| formula | case | theory | remark | κL at 200 K [W/(m·K)] | κL at 400 K [W/(m·K)] | κL at 600 K [W/(m·K)] |
|---|---|---|---|---|---|---|
| 4H-silicon carbide | F_{C} defect, 4H polytype, hexagonal (h) C site, neutral, 1 unpaired electron, F relaxed off the site, 1e20 defects/cm³, averaged over directions | r²SCAN + T-matrix and Boltzmann transport | this method missed its lab check; leaves out scattering by the defect's spin or reorientation; may not be converged in the phonon mesh; rough, as a distortion around the defect is nearly unstable | 246 | 114 | 80.0 |